hcp Cu (space group P63/mmc) (-1% biaxial strain in the (0001) plane) was studied in LDA, where its DOS within ~0.2 eV of EF equals 0.312 states/eV per atom, its average Fermi velocity equals 10.31 10⁵ m/s, its E(ε) − E(0) equals 2.522 meV atom⁻¹ and its average in-plane normal stress (+ tensile, − compressive) equals -3.881 GPa.